TASK on r2SCAN geometries predicts that Zn2SnO4 (P4122) with Ce on 12.5% of the Sn sites (1.5×10²¹ cm⁻³) (periodic array of neutral dopants, at the undoped r2SCAN lattice, no spin-orbit coupling) (remark: not checked against measurements) has a theoretical mean energy of the lowest Ce f level in the gap (above the valence band edge) of 2.43 eV, a theoretical bottom of the lowest Ce f level in the gap (above the valence band edge) of 2.43 eV, a theoretical top of the lowest Ce f level in the gap (above the valence band edge) of 2.43 eV, a filling of the lowest Ce f level in the gap of 0.0 % and a share on Ce of the lowest Ce f level in the gap of 99 %.